Calculated properties

Q: What does GGA-PBEsol give for In₃AsSb₂ (010) in Imm2 (d_slab = 13.5 Å)?
A: The mean distance to the nearest neighbour is 2.694 Å, the distance between the film's outermost nuclei is 11.83 Å and the shortest distance between two atoms is 2.611 Å.

Task: estimate the GGA-PBEsol result for Al-site Ga in A15 Mo₃Al (1 out of 8).
Answer: lattice constant a 4.922 Å, mean distance from the doped site to its 12 nearest neighbours 2.752 Å and change in volume per atom -0.060 %

Task: estimate the r²SCAN result for Sc₂GaAlO₆ in Cm.
Answer: lattice constant a 11.80 Å, lattice constant b 3.055 Å, lattice constant c 6.359 Å and β of the conventional cell 106.9 °

Task: estimate the PBE0@PBE result for Ga₂AlAs₃ (100) in Imm2 (d_slab = 10.2 Å).
Answer: theoretical smallest direct gap 2.574 eV